Simulation summary

Task: estimate the PBEsol+DMFT result for CN2Nb2Ta (space group Amm2).
Answer: max. long-lived d moment (PM state) 0.087 μ_B, largest unscreened (instantaneous) d-shell local moment 1.606 μ_B and quasi-particle mass in units of the bare band mass 1.061

Q: What does PBEsol+DMFT give for Li3Te4V (space group P-43m)?
A: The max. long-lived d moment (PM state) is 0.000 μ_B and the largest unscreened (instantaneous) d-shell local moment is 1.788 μ_B.

Q: What does PBEsol+DMFT give for SrNbO3 (space group P4/mbm)?
A: The max. long-lived d moment (PM state) is 0.182 μ_B, the largest unscreened (instantaneous) d-shell local moment is 1.494 μ_B and the quasi-particle mass in units of the bare band mass is 1.240.

Q: What does PBEsol+DMFT give for Nb2Si6W (space group C222) (in the unit cell of V2WSi6)?
A: The max. long-lived d moment (PM state) is 0.066 μ_B, the largest unscreened (instantaneous) d-shell local moment is 1.696 μ_B and the quasi-particle mass in units of the bare band mass is 1.044.

Task: estimate the PBEsol+DMFT result for body-centered cubic Rh.
Answer: max. long-lived d moment (PM state) 0.297 μ_B, largest unscreened (instantaneous) d-shell local moment 1.337 μ_B and quasi-particle mass in units of the bare band mass 1.419

Q: What does PBEsol+DMFT give for GePd5 (space group R32)?
A: The max. long-lived d moment (PM state) is 0.034 μ_B, the largest unscreened (instantaneous) d-shell local moment is 0.697 μ_B and the quasi-particle mass in units of the bare band mass is 1.078.

Q: What does PBEsol+DMFT give for MgCoSb (space group F-43m)?
A: The max. long-lived d moment (PM state) is 0.331 μ_B, the largest unscreened (instantaneous) d-shell local moment is 1.349 μ_B and the quasi-particle mass in units of the bare band mass is 1.538.

Task: estimate the PBEsol+DMFT result for Br5ClCs2Ru (space group I4mm).
Answer: max. long-lived d moment (PM state) 1.737 μ_B and largest unscreened (instantaneous) d-shell local moment 2.131 μ_B

Q: What does PBEsol+DMFT give for InTi (space group Pmma)?
A: The max. long-lived d moment (PM state) is 0.469 μ_B, the largest unscreened (instantaneous) d-shell local moment is 1.721 μ_B and the quasi-particle mass in units of the bare band mass is 1.457.

Task: estimate the PBEsol+DMFT result for InTi3Ag2 (space group P4/mmm).
Answer: max. long-lived d moment (PM state) 0.592 μ_B, largest unscreened (instantaneous) d-shell local moment 1.781 μ_B and quasi-particle mass in units of the bare band mass 1.518

Q: What does PBEsol+DMFT give for FeSn2 (space group Fmmm)?
A: The max. long-lived d moment (PM state) is 1.193 μ_B, the largest unscreened (instantaneous) d-shell local moment is 2.011 μ_B and the quasi-particle mass in units of the bare band mass is 3.244.

Q: What does PBEsol+DMFT give for ordered Hf1.5Zr0.5Rh (space group P4mm)?
A: The max. long-lived d moment (PM state) is 0.087 μ_B, the largest unscreened (instantaneous) d-shell local moment is 1.226 μ_B and the quasi-particle mass in units of the bare band mass is 1.049.

Q: What does PBEsol+DMFT give for IrRh3 (space group Pm-3m)?
A: The max. long-lived d moment (PM state) is 0.113 μ_B, the largest unscreened (instantaneous) d-shell local moment is 1.309 μ_B and the quasi-particle mass in units of the bare band mass is 1.146.

Task: estimate the PBEsol+DMFT result for AlB2-type B2Cr (+1.5% (11-20) biaxial strain).
Answer: max. long-lived d moment (PM state) 1.143 μ_B, largest unscreened (instantaneous) d-shell local moment 2.195 μ_B and quasi-particle mass in units of the bare band mass 2.807

Task: estimate the PBEsol+DMFT result for AlCoGe (space group P4/nmm) (+2% (110) biaxial strain).
Answer: max. long-lived d moment (PM state) 0.280 μ_B, largest unscreened (instantaneous) d-shell local moment 1.364 μ_B and quasi-particle mass in units of the bare band mass 1.508

Task: estimate the PBEsol+DMFT result for L21 Fe2MnGa (space group Fm-3m) (remark: not the ground state).
Answer: max. long-lived d moment (PM state) 2.910 μ_B and largest unscreened (instantaneous) d-shell local moment 3.224 μ_B

Q: What does PBEsol+DMFT give for GaIrMgTi (space group F-43m)?
A: The max. long-lived d moment (PM state) is 0.000 μ_B and the largest unscreened (instantaneous) d-shell local moment is 1.628 μ_B.

Q: What does PBEsol+DMFT give for TaWMoP3 (space group R3)?
A: The max. long-lived d moment (PM state) is 0.085 μ_B, the largest unscreened (instantaneous) d-shell local moment is 1.731 μ_B and the quasi-particle mass in units of the bare band mass is 1.038.

Q: What does PBEsol+DMFT give for HfNbPtS6 (space group P3m1) (in the unit cell of HfTiPtS6)?
A: The max. long-lived d moment (PM state) is 0.234 μ_B, the largest unscreened (instantaneous) d-shell local moment is 1.685 μ_B and the quasi-particle mass in units of the bare band mass is 1.163.

Task: estimate the PBEsol+DMFT result for InNTiY2 (space group P4/mmm).
Answer: max. long-lived d moment (PM state) 0.785 μ_B, largest unscreened (instantaneous) d-shell local moment 1.655 μ_B and quasi-particle mass in units of the bare band mass 2.277

Task: estimate the PBEsol+DMFT result for NiCN2 (space group R-3m).
Answer: max. long-lived d moment (PM state) 1.789 μ_B and largest unscreened (instantaneous) d-shell local moment 1.850 μ_B

Task: estimate the PBEsol+DMFT result for Co7Mn (space group P4/mmm).
Answer: max. long-lived d moment (PM state) 2.483 μ_B and largest unscreened (instantaneous) d-shell local moment 2.989 μ_B

Q: What does PBEsol+DMFT give for NaFeO6Br (space group P312) (on the lattice of NaFeO6I)?
A: The max. long-lived d moment (PM state) is 2.007 μ_B and the largest unscreened (instantaneous) d-shell local moment is 2.341 μ_B.

Q: What does PBEsol+DMFT give for Co2NiRu2 (space group P2/m)?
A: The max. long-lived d moment (PM state) is 1.184 μ_B, the largest unscreened (instantaneous) d-shell local moment is 1.737 μ_B and the quasi-particle mass in units of the bare band mass is 2.464.